First-principles data

## LaMnAl3 [Pm-3m], neutral N interstitial, 40-atom cell
HSE06 results
density of states within about 0.4 eV of the Fermi energy: 0.244 states/eV per atom